DFT (r2SCAN) run on VPd3(0001) surface (P6_3/mmc, no. 194) finished: surface energy per unit area = 1.64 J m-2
DFT (r2SCAN) run on Li2BaY2Sc2Te6 (R-3m, no. 166) finished: second-largest principal plasma energy ħω_p as a fraction of the largest = 1, solar absorption efficiency of a flat surface = 60 %, luminous transmittance in daylight (10 nm film) = 85 %, −Re(ε)/Im(ε) at a wavelength of 633 nm = 0.13, reflectance at 633 nm = 25 %, difference in reflectivity between polarization directions at a wavelength of 633 nm = 42 points
r²SCAN+rVV10 run on W4Mo3Te6S8 (P-6, no. 174) finished: cell volume per atom = 22.5 Å^3/atom
HSE06+D3 run on MgI2 (Ibam) finished: magnetization M = 0.00 Bohr magnetons per atom
hybrid DFT (HSE06) run on GaIrTeO6 (P42nm) finished: magnetization M = 0.00 Bohr magnetons per atom
DFT (r2SCAN) run on GaAlN2 (Pmc21) finished: E_f = -1.14 eV per atom
DFT (r2SCAN) run on Sn5Ge (Ccce, no. 68) finished: magnetization M = 0.00 Bohr magnetons per atom
hybrid DFT (HSE06) run on BaPbSi2O6 (Cmcm, no. 63) finished: computed lowest direct bandgap = 5.61 eV, computed E_g (with SOC) = 4.95 eV
hybrid DFT (HSE06) run on MgGeN2 (I-42d), temperature: 300 finished: κ_L along the highest-κ_L direction (BTE, HSE06, 300 K) = 72.52 W/m-K, κ_L,avg (300 K, isotopically pure, BTE, HSE06) = 76.94 W/m-K, 4ph share of the total scattering rate of heat-carrying phonons at room temperature (HSE06 phonon BTE) = 1.8 %, phonon mean free path at which the normalized cumulative κ_L reaches 0.5 (BTE with HSE06, T = 300 K) = 198.2 nm, lattice thermal conductivity κ_a at room temperature (Boltzmann transport, HSE06 hybrid functional) = 67.02 W/m-K, b-axis lattice thermal conductivity at room temperature (HSE06, phonon BTE) = 67.02 W/m-K
r²SCAN+rVV10 run on NbSI3 (C2, no. 5) finished: E_f = -0.64 eV per atom
r²SCAN+rVV10 run on PbGeAsO6 (P312, no. 149) finished: signed spin polarisation of the current (majority +, minority −) = 0.00 %, rms Fermi velocity = 4.17 10⁵ m/s, minimum plasma energy ħω_p over all directions = 2.59 eV, electron mean free path–resistivity product λρ_0 = 24.6 10⁻¹⁶ Ω m², resistivity times electron mean free path along the axis where the product is smallest = 18.3 10⁻¹⁶ Ω m², worst-axis ρλ product = 29.8 10⁻¹⁶ Ω m²
r²SCAN+rVV10 run on Ag2NOF7(010) surface (P1, no. 1) finished: surface energy per unit area = 0.23 J m-2
DFT (r2SCAN) run on YTh3C2As2 (R-3m) finished: mass per unit volume = 8.86 g cm⁻³, energy above the convex hull of competing phases = 16 meV/atom, Fermi-level density of states = 0.20 per eV per atom
DFT (r2SCAN) run on K2GeH2 (P-1) finished: shear modulus = 4 GPa, Young's modulus = 9 GPa
r²SCAN+rVV10 run on Cd2GaAlSb2Te2 (Pm) finished: shear modulus = 21 GPa, Young's modulus = 56 GPa
DFT (r2SCAN) run on NaBO2 (R-3c) finished: computed lowest direct bandgap = 4.91 eV
AMSET without the carriers' screening of phonons (r²SCAN's bands fitted to HSE06's, with spin-orbit coupling) run on In2GeS (I-42d, no. 122), temperature: 900, bands: hse06, carriers: holes, doping: 19 finished: Seebeck coefficient calculated with AMSET at 900 K and a hole concentration of 10¹⁹ cm⁻³ = 391 uV/K, AMSET-calculated p-type power factor maximized over carrier concentration at 900 K = 36.4 μW/(cm K²), maximum p-type power factor along the best axis at 900 K from AMSET = 40.3 μW/(cm K²), ratio of the maximum p-type power factor along the best axis to the worst-axis power factor at the same carrier concentration (AMSET, 900 K) = 1.2, peak p-type ZT at 900 K with an assumed lattice thermal conductivity = 1.73
r²SCAN, of the electrons alone, at long wavelengths run on Si29C31 (Cm) finished: refractive index = 2.582, birefringence Δn = 0.037
hybrid DFT (HSE06) run on SrCdO2 (I4_1/amd, no. 141) finished: computed lowest direct bandgap = 3.42 eV
r²SCAN+U+rVV10 run on K2Co2O5 (Cmce, no. 64) finished: computed lowest direct bandgap = 1.87 eV
r²SCAN+rVV10 run on Ba4PdSb2 (I-42d, no. 122) finished: cell volume per atom = 38.5 Å^3/atom
r²SCAN+rVV10 run on KTl3Te2SeS (P2_1, no. 4) finished: cell volume per atom = 30.4 Å^3/atom
hybrid DFT (HSE06) run on KCaCrO4F (Pna2_1, no. 33) finished: computed energy band gap = 4.52 eV
r²SCAN+rVV10 run on Ga8Te7Se5 (P1) finished: E_f = -0.50 eV per atom
DFT (r2SCAN) run on BiSb3 (P21/m) finished: computed energy band gap = 0.00 eV
DFT (r2SCAN) run on CaNiIn2 (Cmcm, no. 63) finished: bulk modulus B = 64 GPa
r²SCAN+rVV10 run on Sr2ZnTaO6 (I4/m, no. 87) finished: computed energy band gap = 0.00 eV
r²SCANh run on BaAl2O4 (P-31m) finished: E_f = -3.34 eV per atom [lab value: BaAl2O4 (P63): formation enthalpy -557.88 kcal/mol, or -3.456 eV/atom (298 K)]
r²SCAN+U run on NiVO3 (P-1, no. 2) finished: shear modulus = 92 GPa, Young's modulus = 239 GPa
PET-MAD, anharmonic (SCPH), static frequency at 300 K, on a structure that the potential relaxed and DFT didn't run on Cu2MoO4 (P-1, no. 2), temperature: 300 finished: static-limit frequency of the softest q = 0 optical phonon at room temperature from SCPH with a machine-learned force field = 43 cm-1
r²SCAN, from the optical spectrum run on ThSi2 (I41/amd) finished: plasma frequency ω_p of the free electrons = 5.85 eV
DFT (r2SCAN) run on ScCrBC (P6_3mc, no. 186) finished: shear modulus = 135 GPa, Young's modulus = 328 GPa